First-principles data

At the DD-r2SCAN + one-dimensional multiphonon theory with HSE06 coupling level, the iridium interstitial (Ir<sub>i</sub>) in monoclinic hafnium dioxide (P2<sub>1</sub>/c, no. 14) (total magnetization (μB): 0 for q = +3, 1 for q = +2) (remark: a lower electronic state was found; the host also self-traps holes; from an extrapolated curve; the repulsion is overstated; such values missed their lab check badly, and real capture can be far faster) shows a direct NMP hole capture cross section, 300 K, charge state +2 of 1.7e-19 cm².